Computed values

With DFT (r2SCAN), we obtain for LaMnN2 (P1) a B/G of 2.06, a P-wave velocity VP of 5.77 km s⁻¹, a transverse wave speed cT of 3.13 km s⁻¹, a mean sound speed of 3.50 km s⁻¹, a ΘD of 423 K and a glass limit of κ_lat of 1.1 W/m·K.

With DFT (r2SCAN), we obtain for SrMg11Au (C2/m) an ε2 at 3 eV excluding the intraband (Drude) term of 4.9 and an ε2 at 5 eV excluding the intraband (Drude) term of 1.3.

With DFT (r2SCAN), we obtain for hollandite KIr4O8 (I4/m) a ΘCW of 204 K.

With DFT (r2SCAN), we obtain for the 119Sn Mössbauer spectrum of Ru5Al4Sn (P4/mmm) a Sn Mössbauer isomer shift with respect to CaSnO3 or SnO2 of 1.09 mm/s, a Mössbauer quadrupole splitting of tin of 0.19 mm/s, a Sn-site Vzz of -2.28 ×10²¹ V/m² and a Sn quadrupolar asymmetry parameter ηQ of 0.00.

With DFT (r2SCAN), we obtain for Zr2Pd9Sb (P4/mmm) an ωp of 2.46 eV, a Fermi velocity vF (rms) of 3.47 ×10⁵ m/s, a figure of merit ρ0λ of 31.0 ×10⁻¹⁶ Ω m², a smallest principal plasma frequency of 1.58 eV, a highest plasma frequency ωp in any direction of 2.79 eV and a ρ × λ (best axis) of 24.3 ×10⁻¹⁶ Ω m².

Calculations on Cs2EuI4 (I4/mmm) with r²SCAN+rVV10 yield an electron DOS mass mde of 0.75 mₑ, an effective density of states in the conduction band at room temperature of 1.6e+19 cm⁻³, a splitting between the lowest CB and the next like-spin CB of 0.49 eV, an opposite-spin CB edge relative to the overall CB minimum of 0.52 eV, an effective mass of holes of 31 mₑ and a density-of-states mass md* for holes of 17 mₑ.

Calculations on C12H16OSi (P21) with r²SCAN+rVV10 yield a H–C nearest-neighbor distance of 1.08 Å, a C–O nearest-neighbor distance of 1.21 Å, a C–C nearest-neighbor distance of 1.34 Å and a Si–C nearest-neighbor distance of 1.86 Å.

With DFT (r2SCAN), we obtain for Zn3Mo2O9 (P21/m) a B/G of 1.84, a P-wave velocity VP of 4.53 km s⁻¹, a transverse wave speed cT of 2.54 km s⁻¹, a mean sound speed of 2.83 km s⁻¹, a ΘD of 345 K and a glass limit of κ_lat of 0.89 W/m·K.